{"formula": "Ga dangling bond (backed by three N) with added H near the interface of SiO2 on the polar faces of Al0.25Ga0.75N", "case": "Al0.25Ga0.75N side of interface 1 with SiO2 (Al0.25Ga0.75N(0001), metal polarity), distance 0.5 Å", "xc": "TASK", "remark": "one site in one model; a lower structure may be missing; the passivant doesn't stay bonded at the defect; the defect moves or rebonds away from this site; the same calculation in HSE06 missed its lab check", "energy of the +2/0 transition level relative to the valence-band edge of Al0.25Ga0.75N [eV]": 1.33}
{"formula": "missing O atom near the interface of an Al2O3 film on Al0.25Ga0.75N(0001)", "case": "3.6 Å into amorphous Al2O3 from interface 1 (Ga face, (0001), of Al0.25Ga0.75N), site bonded to 3 Al", "xc": "hybrid DFT (HSE06)", "remark": "one site in one model; includes a wider rearrangement of the stack; not converged with the cell's size; a lower structure may be missing; this method missed its lab check", "energy of the +2/0 transition level relative to the valence-band edge of Al0.25Ga0.75N [eV]": 3.06, "E_CBM(Al0.25Ga0.75N) − ε(+2/0) [eV]": 0.66, "(+2/0) charge transition level above the VBM of amorphous Al2O3 [eV]": 3.57, "Ec − E(+2/0), amorphous Al2O3 [eV]": 1.87}
{"formula": "V_N near the Si3N4/Al0.25Ga0.75N interface on the polar faces of Al0.25Ga0.75N", "case": "d = 0.8 Å from interface 2 into Al0.25Ga0.75N, (000-1) N-face of Al0.25Ga0.75N abutting Si3N4, NN: 3 Ga + 1 Si", "xc": "HISS", "remark": "one site in one model; one charge is only metastable; not converged with the cell's size; the same calculation in HSE06 missed its lab check", "energy of the -2/-3 transition level relative to the valence-band edge of Al0.25Ga0.75N [eV]": 4.93}